The reaction GeCl2(g) + H* → GeHCl2* (insertion in a surface bond) at a surface Si atom on H-terminated Si(001)-(2×1) (A_cell = 2.36 nm²) was studied in transition-state theory on HSE06-D3(BJ)//r²SCAN+rVV10 (remark: not checked against measurements), where its log10 of the reaction rate per free site (s⁻¹) from the gas phase at 1 Torr and 400 °C equals -2.4, its log10 of the reaction rate per free site (s⁻¹) from the gas phase at 1 Torr and 600 °C equals -1.5, its log10 of the reaction rate per free site (s⁻¹) from the gas phase at 1 Torr and 800 °C equals -0.9, its log10 of the reaction rate per free site (s⁻¹) from the gas phase at 1 Torr and 1000 °C equals -0.4, its log10 of the rate constant (s⁻¹) for reaction from the adsorbed state at 400 °C equals 3.8 and its log10 of the rate constant (s⁻¹) for reaction from the adsorbed state at 600 °C equals 5.8.
The etch step (*Ge)(*GeH)(*Si)Si(OH) + HF(g) → (*Ge)(*GeH)SiF(OH) + *SiH (HF breaking the Si-Si back bond) on dimerized Si0.5Ge0.5(100) with OH at the Si end and H at the Ge end of each dimer, on alternating sides of the row (initial coordination shell of Si: O at 1.66 Å, Si at 2.36 Å, two Ge at 2.40 and 2.47 Å, rupture of the 2.36 Å bond, supercell area 1.22 nm²) was studied in transition-state theory on RPBE//r²SCAN+rVV10 (remark: r2SCAN+rVV10 missed its lab check on barriers; one random arrangement of the alloy), where its log10 of the reaction rate per free site in s⁻¹ from the gas phase at 1 Torr and 250 °C equals -10.4, its log10 of the reaction rate per free site in s⁻¹ from the gas phase at 1 Torr and 600 °C equals -5.2, its log10 of the rate constant in s⁻¹ for reaction from the adsorbed state at 25 °C equals -15.0, its log10 of the rate constant in s⁻¹ for reaction from the adsorbed state at 250 °C equals -3.1 and its log10 of the rate constant in s⁻¹ for reaction from the adsorbed state at 600 °C equals 3.2.
The etch step (*O)3SiF + CHF3(g) → (*O)2SiF2 + *OCHF2 (CHF3 breaking the Si-O back bond) on α-cristobalite SiO2(101) with 4.9 F per nm² (1.63 nm² cell) was studied in transition-state theory on HSE06-D3(BJ)//r²SCAN+rVV10 with a CCSD(T) cluster correction (remark: r2SCAN+rVV10 missed its lab check on barriers), where its log10 of the reaction rate per free site in s⁻¹ from the gas phase at 1 Torr and 25 °C equals -48.0, its log10 of the reaction rate per free site in s⁻¹ from the gas phase at 1 Torr and 250 °C equals -26.5, its log10 of the reaction rate per free site in s⁻¹ from the gas phase at 1 Torr and 600 °C equals -14.9, its log10 of the rate constant in s⁻¹ for reaction from the adsorbed state at 25 °C equals -40.4 and its log10 of the rate constant in s⁻¹ for reaction from the adsorbed state at 250 °C equals -18.0.
Within transition-state theory on rev-vdW-DF2//r²SCAN+rVV10, the etch step (*N)2(*NH)GeF + H2O(g) → (*N)2GeF(OH)···*NH2 (H2O adding across the Ge-N back bond (to *NH); Ge in place of the reacting Si atom) on β-Si3N4(0001) surface with 6.0 NH2 groups and 6.0 NH groups per nm² (A_cell = 1.50 nm²) (remark: r2SCAN+rVV10 missed its lab check on barriers) is found to have a log10 of the reaction rate per free site in s⁻¹ from the gas phase at 1 Torr and 25 °C of -12.3, a log10 of the reaction rate per free site in s⁻¹ from the gas phase at 1 Torr and 250 °C of -6.4, a log10 of the reaction rate per free site in s⁻¹ from the gas phase at 1 Torr and 600 °C of -3.1, a log10 of the rate constant in s⁻¹ for reaction from the adsorbed state at 25 °C of -9.3, a log10 of the rate constant in s⁻¹ for reaction from the adsorbed state at 250 °C of -0.6 and a log10 of the rate constant in s⁻¹ for reaction from the adsorbed state at 600 °C of 4.0.